DFT (PBEsol) run on Nb₂Pd (space group I4/mcm), (101) surface, slab thickness = 6.0 Å finished: work function = 4.34 eV
DFT (r2SCAN) run on Ag₃Ni₃TeO₈ (space group C2/m), neutral vacancy on the O sublattice (next to 2 Ni and 1 Te), 30-atom host supercell finished: density of states within about 0.4 eV of the Fermi level = 0.211 states/eV per atom, net spin moment of the cell = 10 μB, largest spin moment on one atom = 1.600 μB